First-principles data

the aqueous cleavage of the Si-O bond of Si(OSiH3)2(OH)-OSiH3 (a cluster model of SiO2) by HF with H3O⁺ (3 further explicit waters, etchant at 1 mol/L, its parts already together, associative path) was studied in PBE0-D3(BJ)/SMD//B3LYP-D4 (remark: this method missed its lab check), where its Gibbs energy of activation at 25 °C taken as the largest increase from the reactants or any preceding minimum equals 73.9 kJ mol⁻¹ and its log10 of the per-bond transition state theory rate in s⁻¹ at 25 °C with 1 M preformed etchant complex equals -0.2.